Calculated properties

[GW (G0W0@PBE)] B4 ZnO, uniaxial strain ε = +2% along [0001]: calculated minimum direct band gap = 1.783 eV; vs lab value: unstrained ZnO (wurtzite, P63mc): band gap 3.2 eV
[LDA] zirconium manganese cobalt selenide Zr2MnCoSe2 [No. 160], (0001) plane strained biaxially by -3% (remark: doubtful): DOS within ~0.2 eV of E_F = 0.058 states/eV per atom